Calculated properties

Q: What does DFT (PBEsol) give for Cd<sub>Al</sub> (next to 2 As and 2 Sb) in Al<sub>3</sub>As<sub>2</sub>Ga<sub>3</sub>Sb<sub>4</sub> [#1] (1 of 6 replaced)?
A: The unit-cell edge length a is 4.247 angstrom, the b-axis lattice constant is 7.347 angstrom, the cell length c is 11.26 angstrom, the mean dopant-site bond length (CN = 4) is 2.690 angstrom and the volumetric strain based on volume per atom is 0.821 %.

Q: What does r2SCAN+rVV10 give for the (11-20) facet of CuPt-ordered Ga<sub>0.5</sub>Al<sub>0.5</sub>As [#160] (8.0 Å thick layer)?
A: The conduction band minimum below the vacuum level is 4.08 eV.

Q: What does DFT (PBEsol) give for Al<sub>2</sub>O<sub>5</sub>Zr [#63]?
A: The bulk modulus B<sub>0</sub> is 168 GPa.

Task: estimate the vdW-DF-C09 result for N substituting for O (next to 1 Hf and 1 Ti) in HfGeTi2O8 [P3] (4.17% N).
Answer: total spin moment per cell 1 μ_B and max. atomic spin moment m<sub>s</sub> 0.726 μ_B

Task: estimate the DFT (PBE) result for the (001) surface of high-temperature clinoenstatite (MgSiO3) [C2/c] (7.4 Å film).
Answer: calculated bandgap energy 2.59 eV
In experiments on bulk MgSiO3 (enstatite, Pbca), the band gap is 8.8 eV (300 K, normal-incidence specular reflectance).

Task: estimate the DFT-LDA result for the (010) surface of InAl2GaAs3Sb [Cm] (10.4 Å film).
Answer: VBM depth below vacuum 5.10 eV

Q: What does PET-OMAD-S (machine-learned potential) give for neutral Sn<sub>Te</sub> in CdSeSnTe [#160] (28-atom simulation cell, with respect to the elemental phases)?
A: The energy of formation is 1.32 eV.

Q: What does PBE0@PBE give for the (110) surface of AlN [F-43m] (12.4 Å film)?
A: The VBM depth below vacuum is 7.01 eV.
As measured, AlN (P63mc) has an ionisation energy of 9.5 eV (air-exposed epitaxial film, unchanged after sputter and anneal, synchrotron ARUPS).

Q: What does DFT (PBEsol) give for the (010) surface of In2GaP3 [Imm2] (12.1 Å film)?
A: The mean nearest-neighbor separation is 2.423 angstrom, the slab thickness between the outermost nuclei is 10.41 angstrom and the minimum interatomic distance is 2.361 angstrom.

Task: estimate the DFT-LDA result for ordered Al<sub>0.25</sub>In<sub>0.75</sub> [#139].
Answer: calculated bandgap energy 0.00 eV

Task: estimate the PBE+D4 result for the (1 0 0) facet of silicon(IV) oxide (SiO<sub>2</sub>) [#33] (5.1 Å thick layer).
Answer: conduction band minimum below the vacuum level 1.90 eV
As measured, SiO2 (amorphous) has an electron affinity of 0.9 eV (298 K).

Task: estimate the DFT (PBE) result for the (11-20) facet of AuLiSn [#194] (7.1 Å thick layer).
Answer: specific surface energy 0.65 J m⁻²